First-principles data

[rev-vdW-DF2 on r2SCAN+rVV10 geometries] amorphous silicon nitride with excess silicon and 13 at.% incorporated H (SiN:H, simulated as Si52N56H16), reaction Si-N + H2 → Si-H + H-N of one molecule with one Si-N bond, one typical bond, r = 1.75 Å, θ(Si–N–Si) = 125°/127° to it, nearest neighbors of attacked Si: 4 N, of leaving N: 3 Si (remark: not checked against measurements; the glass is a bond-switching model): relative energy ΔE of the reactant complex (free gas + empty glass = 0) = -0.16 eV
[DFT-PBEsol] polar orthorhombic (Pca21) HfO2 with La on 12.5% of the cation sites and Nb on 12.5% of the cation sites, zero stress, single Hf24La4Nb4O64 SQS, single domain, axis 1 ∥ long axis, axis 3 ∥ P (fluorite reference) (remark: not checked against measurements): stiffness tensor element c44 = 72 GPa, stiffness tensor element c55 = 60 GPa, stiffness tensor element c66 = 102 GPa
[DFT-r2SCAN] zinc-blende BP in F-43m, Zr on B's site, charge +1, Zr relaxed off the site: Zr–P distance for the 3 nearest P atoms among the neighbors of Zr and of its initial site = 2.33 Å, k_stretch(Zr–P) for the 3 nearest P neighbouring Zr or its starting site = 17.3 eV/Å², Zr–B distance for the 3 nearest B atoms among the neighbors of Zr and of its initial site = 2.60 Å, k_stretch(Zr–B) for the 3 nearest B neighbouring Zr or its starting site = 2.6 eV/Å², interatomic distance between Zr and the 4th nearest of the phosphorus atoms neighboring it or its starting position = 2.73 Å, stretching constant k(Zr–P) for the 4th nearest P among atoms neighboring Zr or its starting site = 4.7 eV/Å²
[ωB97X-D3(BJ)] gaseous Zn(nBu)⁺, singlet, cation of: butylzinc: distance from the zinc centre to a ligand carbon atom = 1.970 Å
[B2GP-PLYP-D3(BJ)//ωB97X-D3(BJ)] BH⁻ + AsH3⁺ ion-pair channel of gas-phase BH(AsH3) under electron impact (remark: not checked against measurements; a ground state's spin is unsure; a species has a lower, rearranged form; the neutral has a lower form): thermochemical threshold at 0 K = 9.90 eV
[DD-r2SCAN] 4H-carborundum, Ag_Si center, Si(h) site, total magnetization 2 μ_B (q = +1) and 3 μ_B (q = 0) (remark: such values missed their lab check): vertical photoluminescence energy for electron capture at charge +1 = 2.88 eV, vertical photoionisation energy for electron release from charge state 0 = 3.29 eV, photon energy of vertical emission on hole capture at charge 0, if radiative = 0.21 eV, vertical valence-band-to-defect transition energy, initial charge +1 = 0.62 eV
[rev-vdW-DF2//r2SCAN+rVV10] dimerized Si0.5Ge0.5(100)-(2×1) with all dimer atoms singly capped by hydrogen, etch step (*Si)2Ge(OH)2 + H2O(g) → (*Si)Ge(OH)3 + *SiH (H2O breaking the Ge-Si back bond; once the site has reacted with 1 H2O), site: Ge, initial bonds: O 1.79 Å, O 1.80 Å, Si 2.40 Å, Si 2.41 Å, bond broken: 2.41 Å, cell area: 1.22 nm² (remark: r2SCAN+rVV10 missed its lab check on barriers; one random arrangement of the alloy): barrier height ΔE‡ above the adsorbed pre-reaction complex = 1.63 eV, relative TS energy (separated reactants = 0) = 1.14 eV, ΔE‡_rev = 1.12 eV
[ωB97M-V//r2SCAN+rVV10] β-Si3N4(0001) surface with 6.0 NH2 and 6.0 NH groups per nm², etch step (*N)2(*NH)SiF + MeOH(g) → (*N)2SiF(OCH3)···*NH2 (MeOH adding across the Si-N back bond (to *NH)), 1.50 nm^2 surface supercell (remark: not checked against measurements): pre-reaction adsorption energy, negative for a bound state = -0.48 eV, ΔE_rxn (separated reactants → product) = 0.66 eV
[r2SCAN+rVV10 on rev-vdW-DF2 geometries] unmodified copper (111), ordered monolayer of the sulfonic acid C18H38O3S (R-SO3H → RSO3* + ½ H2, R = octadecyl), coverage 3.64 molecules nm⁻², 1 per surface cell (remark: this kind of calculation missed its lab check; such changes were mostly too negative): Φ_coated − Φ_uncoated = 0.00 eV
[RPBE + defect scattering theory] Al3Nb (niobium trialuminide) in I4/mmm, Nb_i center, TiAl3-type structure, with off-site displacement of a single Al atom (remark: not checked against measurements; only the initial slope, as a whole at.% may add far less; less reliable, as a host atom has left its site; may not be converged with the cell's size): isotropic average of the dilute-limit defect resistivity per at.% = 339 μΩ cm per at.%
[DFT (LDA)] rock salt-type GaN:Er (33.3% of cations), no applied stress, one SQS realization with cell contents Ga32Er16N48 (remark: not checked against measurements): unit-cell parameter a = 4.475 Å
[r2SCAN+rVV10] a rearranged form of amorphous InGaZnO4 with OH, after replacing 6.9 OH per nm² by Cl, 1.16 nm² cell (remark: a rebuilt layer, which a real surface needn't reach; one patch of a glass that a learned potential made): back-bond scission count per cell = 1
[binary-encounter-Bethe (BEB) theory on Hartree-Fock orbitals with an ωB97M-V threshold] gaseous GeCl(NH2)2, name: diamidochlorogermanium (remark: not checked against measurements): maximum total electron-impact ionization cross section = 11.3 Å², electron energy at which the ionization cross section peaks = 72 eV
[DFT-PBEsol] interstitial O at the asymmetric 64° grain boundary (8 -9 1 12)/(3 2 -5 -18) in hcp Ru, site ranked 12 of 159 from the most stable by a learned potential, 0.8 solute atoms per nm² (remark: not checked against measurements; the solute changed the boundary's structure): segregation energy E_seg, referenced to the lowest-energy site in bulk Ru (negative means segregation is favorable) = -2.13 eV
[HSE06 ΔSCF on r2SCAN geometries] a-GaZnO (Ga:Zn = 2:1), Ga atom (with a share of the trapped electrons; neighbours O at 1.84, 1.93 and 1.99 Å; nearest metal Ga at 2.61 Å; 1.45 Å from the defect) at an O vacancy (charge 0; the missing O was bonded to 3 Ga; nearest metals Ga at 1.4 Å, Ga at 1.6 Å, Ga at 2.3 Å, Ga at 3.4 Å and Zn at 3.4 Å) (remark: not checked against measurements; a learned potential made the glass): core-electron binding energy shift ΔCEBE of Ga 2p from the Ga mean in the defect-free film = -0.35 eV
[r2SCAN+rVV10] Rh(111) (clean surface), I atom (bonded to 3 Rh of the surface; one of 2 alike) of reacted SiH2I2 (split into SiH (on Rh), H (on Rh) and 2 × I (on Rh)), surface concentration Γ = 1.01 nm⁻² (remark: other products may be lower): shortest I–Rh bond length to the surface = 2.64 Å, max. I-Rh bond length (adsorbate-substrate) = 2.68 Å, height above the topmost non-hydrogen atom of the adsorbate-free surface = 2.2 Å